compound	system	method	remark	stable net charge throughout the forbidden gap of the 4H polytype of SiC [e]
an O vacancy near the interface of SiO2 on the polar faces of 4H-SiC (model 3)	3.2 Å into the amorphous SiO2 from interface 1, the Si face, (0001), of 4H-SiC against SiO2, at a site bonded to 2 Si	r²SCAN	one site in one model; shallow levels aren't counted	0.00